Calculations on Pd substituting for Al in MoSi2-type Au2Al (space group I4/mmm) (1 in 9) with hybrid DFT (HSE06) (remark: doubtful: it includes the strain energy of another functional's geometry) yield a ΔE_sub of 0.45 eV.
With HSEsol, we obtain for PbCd3Se2Te2(010) surface (space group Amm2, #38) (10.1 Å film) a calculated band gap Eg of 2.10 eV.
With PET-OMAD-S (machine-learned potential), we obtain for Hg3Zn2SeTe4 (space group Imm2, #44) a lowest zone-center optical phonon frequency (negative if imaginary) of 17.48 1/cm.
With WC, we obtain for Sn4P5N3 (space group R3, #146) (remark: doubtful: it includes the strain energy of another functional's geometry) a formation energy from the elements of 0.08 eV per atom.
With DFT (LDA), we obtain for a Fe-on-Ti substitution (Fe_Ti) in half-Heusler TiPtGe (1 in 8) (remark: doubtful: it includes the strain energy of another functional's geometry) a ΔE_sub of 3.23 eV.
With MACE-MPA-0 (machine-learned potential), we obtain for Ta2Nb2CrN5 (space group I4mm, #107) (remark: not the ground state) a shear modulus (VRH average) of 79.82 GPa, an E_VRH of 219.1 GPa, an elastic stiffness c11 of 434.4 GPa, an elastic stiffness c12 of 322.9 GPa, an elastic stiffness c13 of 188.7 GPa and an elastic stiffness c33 of 362.9 GPa.
With PBEsol0, we obtain for Sc7NiBr12 (space group R-3, #148) (remark: doubtful) a calculated largest spacing between adjacent energy levels near the Fermi level of 1.802 eV.
Calculations on a neutral Nb vacancy in NbVF6 (space group Fm-3m) (32-atom cell) with DFT (r2SCAN) (remark: not the ground state) yield a net magnetic moment of the simulation cell (spin only) of 11 μB and a largest atomic spin magnetic moment of 2.288 μB.
Calculations on PtNi2(010) surface (space group C2/m, #12) (7.3 Å film) with DFT-PBEsol yield a net spin moment of 0.60 μ_B/atom.
Calculations on the (10-10) surface of KCrS2 (space group P-3m1) (12.4 Å film) with hybrid DFT (HSE06) yield a calculated band gap Eg of 1.87 eV.
With TM, we obtain for Pd2AgSn8(100) surface (space group C2/m, #12) (8.2 Å film) a WF of 4.24 eV.
Calculations on LaRuNAs(100) surface (space group P4/nmm, #129) (4.0 Å film) with HSEsol yield a calculated band gap Eg of 0.00 eV.